At the PET-OMat-S (machine-learned potential) level, TaNbW2C4 [P2/m] shows a bulk modulus B of 327 GPa.